Computed values

| Formula | Space group | Method | Refractive index | Birefringence |
|---|---|---|---|---|
| LiBaSb | P63/mmc | r²SCAN, of the electrons alone, at long wavelengths | 2.911 | 0.156 |